Calculations on the aqueous oxidation of the Ge-Ge bond of GeH(GeH3)(OH)-GeH3 (a cluster model of germanium) by peracetic acid with HF (3 further explicit waters, etchant at 1 mol/L, its parts already together, multistep oxidation) with ωB97M-V/SMD//B3LYP-D4 (remark: this method missed its lab check; the vibrations don't confirm a saddle) yield a Gibbs energy of the first transition state relative to the separated reactants (Ge-O forms and H transfer, 25 °C) of 43.8 kJ/mol.
With ωB97M-V/C-PCM//B3LYP-D4, we obtain for Ge–Si bond cleavage in Ge(SiH₃)(OH)F-SiH₃ (a cluster model of SiGe) by HF₂⁻ in aqueous solution (3 further explicit waters, etchant at 1 mol/L, associative path) (remark: this method missed its lab check; no saddle was found, so a constrained structure stands in for it) a Gibbs energy of the first transition state relative to the separated reactants (Ge-F forms and 2 H transfers, 25 °C) of 36.0 kJ/mol.
With ωB97M-V/SMD//B3LYP-D4, we obtain for the aqueous cleavage of the B-O bond of BF₂-OSi(OH)₃ (a cluster model of borosilicate glass) by HF₂⁻ with NH₄⁺ (3 further explicit waters, etchant at 1 mol/L, its parts already together, associative path) (remark: this method missed its lab check; no saddle was found, so a constrained structure stands in for it) a Gibbs energy of the first transition state relative to the separated reactants (B-F forms and H transfer, 25 °C) of 9.5 kJ/mol and a Gibbs energy of the third transition state relative to the separated reactants (B-O breaks, 25 °C) of 48.0 kJ/mol.
With ωB97M-V/C-PCM//B3LYP-D4, we obtain for the breaking of the silicon–silicon bond in SiF₃-SiF₃ (a molecular model of silicon) by the HF₂⁻ ion in water (3 further explicit waters, etchant at 1 mol/L, associative path) (remark: this method missed its lab check; no saddle was found, so a constrained structure stands in for it) a Gibbs energy of the first transition state relative to the separated reactants (Si-F forms, 25 °C) of -21.8 kJ/mol.
Calculations on the aqueous cleavage of the Si-N bond of SiCl(OH)2-NHSiH3 (a cluster model of nitride with leftover Cl) by HF with H3PO4 (3 further explicit waters, etchant at 1 mol/L, its parts already together, associative path) with r2SCAN-D4/SMD//B3LYP-D4 (remark: this method missed its lab check; in ωB97M-V/SMD it lies below a neighboring minimum, so is no barrier from that side) yield a Gibbs energy of the first transition state relative to the separated reactants (Si-O forms and H transfer, 25 °C) of 38.7 kJ/mol and a Gibbs energy of the second transition state relative to the separated reactants (H transfer, 25 °C) of 37.1 kJ/mol.
Calculations on the aqueous cleavage of the Si-H bond of Si(OH)-H on an edge of a ten-atom cage cut from silicon and capped with H, as on a (100) face (a cluster model of silicon) by F⁻ with NH4⁺ (3 further explicit waters, etchant at 1 mol/L, its parts already together, associative path) with LC-ωPBE-D3(BJ)/SMD//B3LYP-D4 (remark: this method missed its lab check; the vibrations don't confirm a saddle) yield a Gibbs energy of the first transition state relative to the separated reactants (Si-F forms, 25 °C) of 42.5 kJ/mol.
With ωB97M-V/SMD//B3LYP-D4, we obtain for the aqueous cleavage of the Si-Si bond of Si(OH)-Si across the dimer of a nine-atom cage cut from Si(100) and capped with H (a cluster model of silicon) by F⁻ (3 further explicit waters, etchant at 1 mol/L, associative path) (remark: this method missed its lab check) a Gibbs energy of the first transition state relative to the separated reactants (Si-F forms, 25 °C) of 35.1 kJ/mol.
With DLPNO-CCSD(T)/CBS//B3LYP-D4 plus ωB97M-V/SMD solvation, we obtain for the aqueous cleavage of the Si-O bond of SiH2(SiH3)-OH (a cluster model of silicon) by F⁻ (3 further explicit waters, etchant at 1 mol/L, associative path) (remark: this method missed its lab check) a Gibbs energy of the first transition state relative to the separated reactants (Si-F forms, 25 °C) of 54.9 kJ/mol and a Gibbs energy of the product complex relative to the separated reactants (25 °C) of 89.3 kJ/mol.
With LC-ωPBE-D3(BJ)/SMD//B3LYP-D4, we obtain for Cd–Te bond oxidation in Cd(OH)(H₂O)₂-TeH (CdTe cluster model) by aqueous Br₂ (3 further explicit waters, etchant at 1 mol/L, multistep oxidation) (remark: this method missed its lab check; no saddle was found, so a constrained structure stands in for it; a structure keeps a stray imaginary mode; includes the metal's uptake of water; the metal may hold too few waters) a Gibbs energy of the first transition state relative to the separated reactants (Te-Br forms, 25 °C) of 5.9 kJ/mol and a Gibbs energy of the third transition state relative to the separated reactants (Te-Br forms, 25 °C) of -126.0 kJ/mol.
With LC-ωPBE-D3(BJ)/SMD//B3LYP-D4, we obtain for the attack of two HF molecules in water that cleaves the Zr–O bond of Zr(OH)₃-OZr(OH)₃ (a molecular model of ZrO₂) (3 further explicit waters, etchant at 1 mol/L, its parts already together, a path on which the metal first binds the new group) (remark: this method missed its lab check; includes the metal's uptake of water; the metal may hold too few waters; forms with a further bridge, which can be much lower, were left out) a Gibbs energy of the first transition state relative to the separated reactants (Zr-F forms, 25 °C) of -64.2 kJ/mol, a Gibbs energy of the second intermediate relative to the separated reactants (with the bond whole and a new group other than water on the metal, 25 °C) of -136.8 kJ/mol, a Gibbs energy of the third transition state relative to the separated reactants (Zr-F forms, 25 °C) of -98.3 kJ/mol and a Gibbs energy of the third intermediate relative to the separated reactants (with the bond whole and a new group other than water on the metal, 25 °C) of -179.9 kJ/mol.
Calculations on acid hydrolysis of the Si–O bond in the SiO₂ cluster model SiF₃-OSi(OH)₃ by aqueous H₃O⁺ (6 further explicit waters, etchant at 1 mol/L, associative path) with LC-ωPBE-D3(BJ)/SMD//B3LYP-D4 (remark: this method missed its lab check; no saddle was found, so a constrained structure stands in for it; probably too high, as the hydronium must stay beside the bond) yield a Gibbs energy of the first transition state relative to the separated reactants (Si-O forms and H transfer, 25 °C) of 36.7 kJ/mol.
With LC-ωPBE-D3(BJ)/SMD//B3LYP-D4, we obtain for the aqueous cleavage of the Si-O bond of Si(OH)3-OC2H5 (a cluster model of deposited SiO2) by water (helped by H3PO4) (3 further explicit waters, etchant at 1 mol/L, associative path) (remark: this method missed its lab check; in ωB97M-V/SMD it lies below a neighboring minimum, so is no barrier from that side) a Gibbs energy of the first transition state relative to the separated reactants (Si-O forms and H transfer, 25 °C) of 60.9 kJ/mol and a Gibbs energy of the third transition state relative to the separated reactants (Si-O breaks, 25 °C) of 68.5 kJ/mol.
With ωB97M-V/C-PCM//B3LYP-D4, we obtain for aqueous-phase Si–H bond scission in Si(OH)₃-H by water (aided by H₃PO₄) (3 further explicit waters, etchant at 1 mol/L, associative path) (remark: this method missed its lab check; in ωB97M-V/SMD it lies below a neighboring minimum, so is no barrier from that side) a Gibbs energy of the first transition state relative to the separated reactants (Si-O forms, 25 °C) of 55.9 kJ/mol.
Calculations on the aqueous oxidation of the Si-Si bond of SiH2-SiH2 in the ring SiH2(SiH2)4 (a cluster model of amorphous silicon) by peracetic acid (3 further explicit waters, etchant at 1 mol/L, multistep oxidation) with LC-ωPBE-D3(BJ)/SMD//B3LYP-D4 (remark: this method missed its lab check; in ωB97M-V/SMD it lies below a neighboring minimum, so is no barrier from that side) yield a Gibbs energy of the first transition state relative to the separated reactants (Si-O forms and 3 H transfers, 25 °C) of 101.1 kJ/mol.
Calculations on the aqueous oxidation of the Si-H bond of Si(SiH₃)₂F-H (a cluster model of silicon) by H₂O₂ with NH₃ (3 further explicit waters, etchant at 1 mol/L, its parts already together, multistep oxidation) with ωB97M-V/SMD//B3LYP-D4 (remark: this method missed its lab check; no saddle was found, so a constrained structure stands in for it) yield a Gibbs energy of the first transition state relative to the separated reactants (Si-O forms and H transfer, 25 °C) of 32.6 kJ/mol.
Calculations on the aqueous cleavage of the Sn-O bond of Sn(CH3)(OH)2-OSn(OH)2CH3 (a cluster model of a tin-oxo resist) by HF with H3O⁺ (3 further explicit waters, etchant at 1 mol/L, its parts already together, a path on which the metal first binds the new group) with r2SCAN-D4/SMD//B3LYP-D4 (remark: this method missed its lab check; the vibrations don't confirm a saddle; includes the metal's uptake of water; the metal may hold too few waters; forms with a further bridge, which can be much lower, were left out) yield a Gibbs energy of the first transition state relative to the separated reactants (Sn-F forms and H transfer, 25 °C) of -51.8 kJ/mol.
With PBE0-D3(BJ)/SMD//B3LYP-D4, we obtain for H₃PO₄-mediated Hf–O bond scission in the HfO₂ model cluster HfF₃-OHf(OH)₃ in water (3 further explicit waters, etchant at 1 mol/L, a path on which the metal first binds the new group) (remark: this method missed its lab check; in ωB97M-V/SMD it lies below a neighboring minimum, so is no barrier from that side; includes the metal's uptake of water; the metal may hold too few waters; forms with a further bridge, which can be much lower, were left out) a Gibbs energy of the first transition state relative to the separated reactants (Hf-O forms, 25 °C) of -93.8 kJ/mol.
Calculations on HCl-mediated Nb–O bond scission in the Nb₂O₅ model cluster NbO(OH)₂-ONbO(OH)₂ in water (3 further explicit waters, etchant at 1 mol/L, its parts already together, a path on which the metal first binds the new group) with LC-ωPBE-D3(BJ)/SMD//B3LYP-D4 (remark: this method missed its lab check; includes the metal's uptake of water; the metal may hold too few waters; forms with a further bridge, which can be much lower, were left out) yield a Gibbs energy of the first transition state relative to the separated reactants (Nb-Cl forms, 25 °C) of -25.1 kJ/mol, a Gibbs energy of the intermediate relative to the separated reactants (with the bond whole and a new group other than water on the metal, 25 °C) of -49.0 kJ/mol, a Gibbs energy of the second transition state relative to the separated reactants (Nb-O breaks, 25 °C) of -15.1 kJ/mol and a Gibbs energy of the product complex relative to the separated reactants (25 °C) of -28.3 kJ/mol.
Calculations on HF₂⁻-mediated Si–O bond breaking with NH₄⁺ participation in the SiO₂ model compound Si(OSiH₃)(OH)F-OSiH₃ in water (3 further explicit waters, etchant at 1 mol/L, its parts already together, associative path) with ωB97M-V/SMD//B3LYP-D4 (remark: this method missed its lab check; in ωB97M-V/SMD it lies below a neighboring minimum, so is no barrier from that side) yield a Gibbs energy of the first transition state relative to the separated reactants (Si-F forms, 25 °C) of 27.8 kJ/mol.
With r2SCAN-D4/SMD//B3LYP-D4, we obtain for Si–O bond cleavage in SiF₃-OSiH₃ (a cluster model of SiO₂) by HF₂⁻ in aqueous solution (3 further explicit waters, etchant at 1 mol/L, associative path) (remark: this method missed its lab check) a Gibbs energy of the first transition state relative to the separated reactants (Si-F forms and H transfer, 25 °C) of 14.0 kJ/mol.
With r2SCAN-D4/SMD//B3LYP-D4, we obtain for the attack of aqueous F⁻, accompanied by NH₄⁺, on SiGe (modeled by the GeH₂(OH)-SiH₃ cluster) with rupture of the Ge–Si bond (3 further explicit waters, etchant at 1 mol/L, its parts already together, associative path) (remark: this method missed its lab check; no saddle was found, so a constrained structure stands in for it) a Gibbs energy of the first transition state relative to the separated reactants (Ge-F forms, 25 °C) of 43.9 kJ/mol and a Gibbs energy of the second transition state relative to the separated reactants (Ge-Si breaks, 25 °C) of 136.3 kJ/mol.
With PBE0-D3(BJ)/SMD//B3LYP-D4, we obtain for Si-O bond breaking by F⁻(aq) in SiGe modeled as a SiH₂(GeH₃)-OH cluster (3 further explicit waters, etchant at 1 mol/L, associative path) (remark: this method missed its lab check; no saddle was found, so a constrained structure stands in for it) a Gibbs energy of the first transition state relative to the separated reactants (Si-F forms, 25 °C) of 49.4 kJ/mol and a Gibbs energy of the second transition state relative to the separated reactants (Si-O breaks and H transfer, 25 °C) of 82.0 kJ/mol.
With PBE0-D3(BJ)/SMD//B3LYP-D4, we obtain for H₃PO₄-mediated Sn–O bond scission in the SnO₂ model cluster Sn(OH)₃-OSn(OH)₃ in water (1 further explicit water, etchant at 1 mol/L, a path on which the metal first binds the new group) (remark: this method missed its lab check; in ωB97M-V/SMD it lies below a neighboring minimum, so is no barrier from that side; includes the metal's uptake of water; the metal may hold too few waters; forms with a further bridge, which can be much lower, were left out) a Gibbs energy of the first transition state relative to the separated reactants (Sn-O forms, 25 °C) of -31.9 kJ/mol and a Gibbs energy of the third transition state relative to the separated reactants (Sn-O breaks, 25 °C) of -31.1 kJ/mol.
Calculations on aqueous Ge–N bond cleavage by HF and H₃O⁺ in the GeF₃-NHGe(OH)₃ cluster model of an oxidized germanium nitride surface (3 further explicit waters, etchant at 1 mol/L, its parts already together, associative path) with ωB97M-V/C-PCM//B3LYP-D4 (remark: this method missed its lab check; in ωB97M-V/SMD it lies below a neighboring minimum, so is no barrier from that side) yield a Gibbs energy of the first transition state relative to the separated reactants (Ge-O forms, 25 °C) of 33.6 kJ/mol.